Simulation summary

HISS predicts that a vacant O site with 2 neighboring Hf exchanged for 2 La near the boundary between an amorphous HfO<sub>2</sub> film and the underlying amorphous SiO<sub>2</sub> (at a depth of 5.5 Å in amorphous HfO<sub>2</sub> from interface 1) (remark: one site in one model; includes a wider rearrangement of the stack; the same calculation in HSE06 missed its lab check) has a 0/-1 CTL referenced to the VBM of amorphous HfO<sub>2</sub> of 5.25 eV.
ωB97X-D3(BJ) predicts that the product complex of the gas-phase ligand exchange V(N(CH3)2)4 + AlCl3 → V(N(CH3)2)3Cl + Al(N(CH3)2)Cl2 (total electron spin 1/2) has a r(V–N) of the scissile bond of 2.21 Å, a MBO(V–N) for the bond broken during the reaction of 0.44, a r(Al–Cl) of the scissile bond of 4.64 Å, a MBO(Al–Cl) for the bond broken during the reaction of 0.00, a distance between the V and Cl atoms that become bonded in the reaction of 2.31 Å and a bond order (Mayer) of the V–Cl bond formed on going from reactants to products of 1.04.
PBEsol on r²SCAN geometries gives Ni-site Zn in amorphous Ni<sub>50</sub>Ta<sub>50</sub> (averaged over sites) (remark: not checked against measurements; a learned potential made the glass; only 2 sites gave a value; sites were chosen for an easy hop of the host's atom) a binding energy with an adjacent nickel vacancy, positive when binding is favorable of -0.06 eV and a jump barrier into an adjacent nickel vacancy of 1.45 eV.
HISS + transition-state theory with a kT/h prefactor predicts that an O-vacancy defect near the SiO<sub>2</sub>/Si(001) interface, structure 3 (0.1 Å into the amorphous SiO2 from interface 1, total charge 0, reaction: Si-Si + H2O → Si-OH + H-Si) (remark: one path at one site in one model; not checked against measurements) has a log10 of the ZPE-corrected forward rate constant in s⁻¹ at 125 °C of -9.2, a log10 of the ZPE-corrected forward rate constant in s⁻¹ at 400 °C of 0.1, a log10 of the ZPE-corrected reverse rate constant in s⁻¹ at 125 °C of -20.6 and a log10 of the ZPE-corrected reverse rate constant in s⁻¹ at 400 °C of -6.7.
r²SCAN gives a Zn atom (bonded to 4 O; 3.12 Å from the defect) at an O vacancy with two H 4.3 Å away (charge 0; as two H on metals; the missing O was bonded to 4 In; the metals nearest to the vacant site are In at 2.2 Å, In at 2.7 Å, In at 2.7 Å, In at 2.9 Å and Zn at 3.0 Å) in amorphous In-Zn-O with In:Zn = 1:2 (remark: such values missed their lab check; a learned potential made the glass; includes a lasting rearrangement of the glass) a ⁶⁷Zn C_Q of 40.1 MHz and a quadrupolar asymmetry parameter η<sub>Q</sub> of 0.59.
HSE06-D3(BJ)//r²SCAN+rVV10 predicts that the reaction Sn(HCOO)4* → Sn vacancy + Sn(HCOO)4(g) at a top Sn atom (originally bonded to 6 F) on SnF<sub>4</sub>(001) surface (surface unit cell of 1.65 nm²) (remark: not checked against measurements; a state may be metastable) has an energy to desorb the etch product of 3.59 eV.
RPBE//rev-vdW-DF2 gives Al(CH3CH(CH2)CH3)3 adsorbed on Al-terminated RuAl(100) precovered with 11.2 F per nm² (1.61 nm² surface supercell) (remark: the same calculation in rev-vdW-DF2 missed its lab check on clean surfaces; the surface itself rearranges; an adsorbed state may be short-lived; only a state on top of the layer, and a chemisorbed one may have been missed; the search may have missed a lower arrangement of the layer) an adsorption energy E<sub>ads</sub> (negative = bound) of 0.44 eV.
rev-vdW-DF2//r²SCAN+rVV10 gives the etch step (*N)TiF3 + HCl(g) → *NH + TiClF3(g) (HCl breaking the last Ti-N back bond; once the site has reacted with 2 HF; Ti in place of the reacting Si atom; the site also has a dative bond to *NH; the site also has a dative bond to *NH2) on β-Si<sub>3</sub>N<sub>4</sub>(0001) slab capped with 6.0 NH<sub>2</sub>/nm² and 6.0 NH/nm² (1.50 nm² supercell) (remark: not checked against measurements; a proton is already shared or passed in the adsorbed state; the reference surface relaxed to a lower form) an energy change on adsorption of the intact reactant (negative if bound) of -1.09 eV.